Simulation summary

| compound | symmetry | system | lab value | functional | remark | work function φ [eV] |
|---|---|---|---|---|---|---|
| TiZrNTe2 | - | vanadium on the Zr site in a sheet, 1/7 substitution | - | PBEsol | doubtful | 4.41 |
| (010) NiAl3 surface | No. 12 | 5.6 Å thin film | - | r2SCAN | - | 4.44 |
| (0001) C40 TaSi2 surface | No. 180 | 4.4 Å thin film | TaSi2 (P6222): work function = 4.71 eV (298 K) | PBE | - | 4.35 |
| gray As | R-3m | sheet, 2 layers | As (R-3m): work function = 3.75 eV (flagged relatively uncertain, photoemission) | PBEsol+D3(BJ) | doubtful | 4.13 |
| GaSbTe3 | No. 160 | atomically thin sheet, thickness of 3 layers | - | PBEsol+D3 | doubtful | 5.01 |
| (101) CoNiSi4 surface | No. 123 | 12.3 Å thin film | - | PBE | - | 4.90 |
| Ru | - | (10-10) surface slab, around 12 angstroms thick, outermost ruthenium swapped out for iron | - | r2SCAN | - | 4.77 |
| (100) RuCuAl4 surface | No. 97 | 11.9 Å thin film | - | r2SCAN | - | 4.27 |
| BaSi2 | I41/amd | (110) surface, 6.6 Å film | - | r²SCAN+rVV10 | - | 3.11 |
| VO2 | - | (100) surface slab, thickness: approx. 11 Å | - | LDA | - | 5.99 |
| (001) rock salt LuBi surface | No. 225 | 15.6 Å thin film | - | revPBE+D3(BJ) | - | 3.85 |
| (001) Ni3Sn2Sb2 surface | No. 12 | 15.3 Å thin film | - | r2SCAN | - | 4.48 |